r²SCAN+rVV10 predicts that the band of the bend of OH bonded to Si (mixed with the Si-O stretch of OH bonded to Si; motion of the slab's own bonds; the lower in wavenumber of 2 such; one mode per cell) on α-cristobalite SiO2(101) with 4.9 single silanols per nm² (1.6 nm² cell) (remark: such values missed their lab check in r2SCAN+rVV10) has a harmonic wavenumber of 939 cm-1.